Task: estimate the PBEsol result for Cu4In3Sn2Sb [P3m1].
Answer: volume 19.9 Å³ per atom

Q: What does r2SCAN give for Ta11Cr [Cmmm] ((001)-plane biaxial strain: +1.6%)?
A: The density of states within about 0.4 eV of the Fermi level is 1.211 states/eV per atom, the energy relative to the unstrained cell is 5.931 meV/atom and the mean in-plane stress, positive in tension is 3.549 GPa.